Simulation summary

Ca8PN4 (space group F-43m), (001) surface, film thickness 15.7 Å
functional: PBEsol
near-Fermi-level density of states (DOS, window half-width ≈ 0.2 eV): 0.232 states/eV per atom

Bi3Se4 (space group R-3m)
functional: rev-vdW-DF2
near-Fermi-level density of states (DOS, window half-width ≈ 0.2 eV): 0.417 states/eV per atom

NiZrSi2 (space group Cmcm), (001) surface, film thickness 3.8 Å
functional: LDA
near-Fermi-level density of states (DOS, window half-width ≈ 0.2 eV): 0.688 states/eV per atom

BaGa5, (10-10) film, about 8 Å thick
functional: PBEsol
remark: doubtful
near-Fermi-level density of states (DOS, window half-width ≈ 0.2 eV): 0.300 states/eV per atom

Ga3Ni2Ca3 (space group C2/m), (010) surface, film thickness 8.2 Å
functional: HSEsol
near-Fermi-level density of states (DOS, window half-width ≈ 0.2 eV): 0.358 states/eV per atom

MnS2 (space group P63mc), sheet, 4 layers
functional: LDA
near-Fermi-level density of states (DOS, window half-width ≈ 0.2 eV): 0.558 states/eV per atom
spin polarisation of the electronic states near the Fermi level: -11.92 %
largest atomic spin magnetic moment: 2.575 μB

SnWV (space group I4/mmm), (110) surface, film thickness 4.5 Å
functional: WC
near-Fermi-level density of states (DOS, window half-width ≈ 0.2 eV): 1.206 states/eV per atom
spin polarisation of the electronic states near the Fermi level: -18.32 %
largest atomic spin magnetic moment: 0.858 μB

HfTi5In6 (space group Immm), (001) surface, 12.6 Å film
functional: r²SCAN+SOC
near-Fermi-level density of states (DOS, window half-width ≈ 0.2 eV): 0.912 states/eV per atom

InCaSrN (space group Cmcm), (001) surface, film thickness 9.9 Å
functional: HSE06
near-Fermi-level density of states (DOS, window half-width ≈ 0.2 eV): 0.357 states/eV per atom

MgCuSb (space group P63mc), (10-10) surface, 3.7 Å film
functional: r²SCAN+SOC
near-Fermi-level density of states (DOS, window half-width ≈ 0.2 eV): 0.236 states/eV per atom

CuRh2Mg3 (space group P4/mmm), (101) surface, film thickness 11.9 Å
functional: optB88-vdW
near-Fermi-level density of states (DOS, window half-width ≈ 0.2 eV): 0.424 states/eV per atom

Cu7Al3 (space group C2/m), (100) surface, 12.8 Å film
functional: r²SCAN+D4
near-Fermi-level density of states (DOS, window half-width ≈ 0.2 eV): 0.341 states/eV per atom

CuNi8 (space group I4/mmm), (110) surface, film thickness 15.6 Å
functional: r2SCAN
near-Fermi-level density of states (DOS, window half-width ≈ 0.2 eV): 1.241 states/eV per atom
spin polarisation of the electronic states near the Fermi level: -75.76 %
largest atomic spin magnetic moment: 0.848 μB

Al3RhMg3Si2 (space group P-62m), (10-10) surface, film thickness 5.8 Å
functional: HISS
near-Fermi-level density of states (DOS, window half-width ≈ 0.2 eV): 0.390 states/eV per atom

CuPdLa2Ge2 (space group P-6m2)
functional: LDA
near-Fermi-level density of states (DOS, window half-width ≈ 0.2 eV): 0.601 states/eV per atom

TiPd, (010) film, about 11 Å thick (on the ordered crystal's own axes), with Ni for the outermost Pd
functional: HSE06
near-Fermi-level density of states (DOS, window half-width ≈ 0.2 eV): 0.738 states/eV per atom

MoTiGe4 (space group F222), (110) surface, film thickness 6.4 Å
functional: HSE06
remark: doubtful
near-Fermi-level density of states (DOS, window half-width ≈ 0.2 eV): 0.339 states/eV per atom

BiCuAuIn (space group P3m1)
functional: r2SCAN
near-Fermi-level density of states (DOS, window half-width ≈ 0.2 eV): 0.321 states/eV per atom
average Fermi velocity: 10.61 10⁵ m/s

NiPtY (space group P-62m), (10-10) surface, film thickness 17.6 Å
functional: HSE06
near-Fermi-level density of states (DOS, window half-width ≈ 0.2 eV): 0.428 states/eV per atom

V8Au (space group I4/mmm), (100) surface, 17.7 Å film
functional: PBEsol
remark: doubtful: a missing or small moment may come from starting with too little spin, or none
near-Fermi-level density of states (DOS, window half-width ≈ 0.2 eV): 1.197 states/eV per atom

Ta3Pt4 (space group I4/mmm), (110) surface, 7.1 Å film
functional: HSE06
near-Fermi-level density of states (DOS, window half-width ≈ 0.2 eV): 0.446 states/eV per atom

FeMnCaGe2 (space group I-4m2)
functional: HSE12s
near-Fermi-level density of states (DOS, window half-width ≈ 0.2 eV): 0.265 states/eV per atom
spin polarisation of the electronic states near the Fermi level: 20.80 %
largest atomic spin magnetic moment: 3.945 μB

AgAuPdY (space group I-4m2)
functional: PBEsol
near-Fermi-level density of states (DOS, window half-width ≈ 0.2 eV): 0.408 states/eV per atom
average Fermi velocity: 5.158 10⁵ m/s
VRH shear modulus G: 40.04 GPa
VRH Young's modulus: 108.3 GPa
elastic stiffness constant C11: 150.8 GPa
elastic stiffness constant C12: 100.2 GPa

Ga2InN2As (space group Imm2)
functional: r²SCAN+SOC
near-Fermi-level density of states (DOS, window half-width ≈ 0.2 eV): 0.102 states/eV per atom

RuTa4 (space group I4/m)
functional: OFR2
near-Fermi-level density of states (DOS, window half-width ≈ 0.2 eV): 0.627 states/eV per atom

WTaGe2Si2 (space group P4/mmm), (110) surface, film thickness 11.6 Å
functional: r2SCAN
remark: doubtful
near-Fermi-level density of states (DOS, window half-width ≈ 0.2 eV): 0.544 states/eV per atom

ZnCaBa4 (space group P4/mmm), (101) surface, film thickness 8.0 Å
functional: r²SCAN+rVV10
near-Fermi-level density of states (DOS, window half-width ≈ 0.2 eV): 1.843 states/eV per atom

In2Rh, slab cut parallel to the (10-10) plane, ca. 13 Å thick, outermost indium exchanged for aluminum
functional: v2-sregTM
near-Fermi-level density of states (DOS, window half-width ≈ 0.2 eV): 0.425 states/eV per atom

In2Au5 (space group C2/c), (100) surface, film thickness 13.1 Å
functional: PBEsol
remark: doubtful
near-Fermi-level density of states (DOS, window half-width ≈ 0.2 eV): 0.340 states/eV per atom

AlMo2WN4 (space group P3m1), (11-20) surface, film thickness 7.4 Å
functional: r²SCAN+SOC
remark: doubtful: a missing or small moment may come from starting with too little spin, or none
near-Fermi-level density of states (DOS, window half-width ≈ 0.2 eV): 0.299 states/eV per atom

Ba2TaS2Se2 (space group I4/mmm), (100) surface, 7.2 Å film
functional: PBEsol
near-Fermi-level density of states (DOS, window half-width ≈ 0.2 eV): 0.465 states/eV per atom

HfSc2Mg (space group P4/mmm), (110) surface, film thickness 9.0 Å
functional: PBEsol
near-Fermi-level density of states (DOS, window half-width ≈ 0.2 eV): 1.279 states/eV per atom